amorphous In-Ga-Zn oxide (In:Ga:Zn = 5:1:6), In atom (neighbours O at 2.01, 2.06, 2.19, 2.20 and 2.40 Å; nearest metal In at 3.17 Å; 3.94 Å from the defect) at an O vacancy holding two H (charge +1; as one H on metal and a hydroxyl; the missing O was bonded to 2 In and 1 Ga; nearest metals Ga at 1.9 Å, In at 2.4 Å, In at 2.5 Å, Zn at 3.2 Å and Zn at 3.7 Å) | LAK on r²SCAN geometries (remark: a learned potential made the glass; this form is never the stable one in HSE06) | net s spin on the atom (in its PAW sphere) 0.002 electrons | net p spin on the atom (in its PAW sphere) 0.001 electrons | net d spin on the atom (in its PAW sphere) 0.000 electrons
amorphous HfO2 bearing 6.7 OH per nm², with adsorbed W(CO)6, coverage 0.84 per nm², intact | r²SCAN+rVV10 (remark: one small patch, and a learned potential made the glass) | deformation energy of the surface 0.02 eV | deformation energy of the adsorbate 0.02 eV | interaction energy of the deformed adsorbate and surface -0.79 eV | nonlocal dispersion term of the adsorption energy -0.52 eV
moly disilicide (space group #139), free-standing (110) slab, 1.36 nm thick,, 6 atomic layers | DFT-r2SCAN | density of states at the Fermi level 0.264 states/(eV atom)
amorphous In-Ga-Zn oxide (In:Ga:Zn = 1:1:4), O atom (neighbours Ga at 1.84 Å (which has 3 O), Zn at 1.96 Å (4 O), Zn at 1.97 Å (4 O), Zn at 2.16 Å (4 O); 2.79 Å from the defect) at an O vacancy (charge +1; the missing O was bonded to 2 Ga and 2 Zn; nearest metals Ga at 1.8 Å, Ga at 1.9 Å, Zn at 2.5 Å, Zn at 2.7 Å and Zn at 3.3 Å) | DFT-r2SCAN (remark: not checked against measurements; a learned potential made the glass; it may ionize in a larger cell; this form is never the stable one in HSE06) | isotropic ¹⁷O hyperfine coupling -52.8 MHz | principal ¹⁷O hyperfine value (smallest in size) -43.0 MHz | principal ¹⁷O hyperfine value (middle in size) -43.1 MHz | principal ¹⁷O hyperfine value (largest in size) -72.2 MHz
a-SiO2 (normal density, bond-switching model), one Kr atom, at one cell's bottleneck, in a ring of 10 Si and 10 O atoms, centred 2.59 Å from the nearest atom of the undisturbed glass, closest contact Kr to O 2.85 Å, at the transition state | r²SCAN+rVV10 (remark: the glass is a bond-switching model) | Bader charge of Kr 0.02 e | largest displacement of an atom of the glass 0.27 Å | strain energy of the glass 0.27 eV
clean W(110), reaction Mo(MeCp)(CO)2(NO) → O* + C8H7MoNO2* (Mo(MeCp)(CO)2(NO) = dicarbonyl(methylcyclopentadienyl)(nitrosyl)molybdenum) at a full inhibitor layer of aniline (bound by aniline → C6H6N* + ½ H2; 2.0 per nm²), 1.48 nm² cell | r²SCAN+rVV10 (remark: not checked against measurements) | reaction energy (from the separated reactants to the adsorbed products) -7.05 eV
amorphous Si3N4 with 4.3 NH2 and 4.3 NH per nm², Mo(CO)6 adsorbed on a full inhibitor layer of HCOOH (bound by HCOOH + NH2* → CHO2* + NH3; 4.3 per nm²), 1.16 nm² cell | transition-state theory on r²SCAN+rVV10 (remark: not checked against measurements; one patch of a glass that a learned potential made; the slab has a lower form; with estimated vibrations) | Arrhenius activation energy of molecular desorption (250 °C) 0.45 eV | log10 of the prefactor of molecular desorption in s⁻¹ (250 °C) 16.4 | log10 of the rate constant of molecular desorption in s⁻¹ (150 °C) 11.0 | log10 of the rate constant of molecular desorption in s⁻¹ (250 °C) 12.1 | log10 of the rate constant of molecular desorption in s⁻¹ (350 °C) 12.8
an isolated pair of neutral C and Ge atoms, lowest electronic state found, positive if the Ge end is positive | scalar-relativistic r²SCAN | dipole moment (0.4 Å apart) 0.90 D | dipole moment (0.45 Å apart) -0.08 D | dipole moment (0.5 Å apart) -0.28 D | dipole moment (0.6 Å apart) -0.15 D | dipole moment (0.7 Å apart) 0.21 D | dipole moment (0.8 Å apart) 0.62 D
surface reaction Zn(C2H5)2_ads → Zn(C2H5)_ads + C2H5_ads on Mo(110) with a Zn precoverage of 14.3 × 10¹⁴ atoms/cm², 1.12 nm² cell | harmonic transition-state theory on RPBE//rev-vdW-DF2 (remark: may be too fast, as any rise to the separated fragments isn't counted; the reactant is unbound in this method, so this means little) | log10 of the forward rate constant in s⁻¹ (200 °C) 10.8 | log10 of the forward rate constant in s⁻¹ (300 °C) 11.0 | log10 of the forward rate constant in s⁻¹ (400 °C) 11.2
O vacancy occupied by a single H atom in amorphous In-Ga-Zn-O (In:Ga:Zn = 2:3:1), charge 0, with H bonded to Ga at 1.54 Å, and 2.64 Å from the nearest O | DFT-r2SCAN (remark: a learned potential made the glass) | Bader charge of H -0.34 e
amorphous Ga2O3, Ga atom (bonded to 5 O at 1.87 to 1.98 Å) (the higher in coupling of 2 such), defect-free, quenched sample 4 | LAK on r²SCAN geometries (remark: such values missed their lab check; a learned potential made the glass; the sign means little, as η is near 1) | quadrupole coupling C_Q of ⁷¹Ga 15.2 MHz
B19 AuCd (space group #51) | DFT-r2SCAN (remark: not checked against measurements) | squared Drude plasma energy (along a) 85.0 eV² | squared Drude plasma energy (along b) 77.8 eV² | squared Drude plasma energy (along c) 75.9 eV²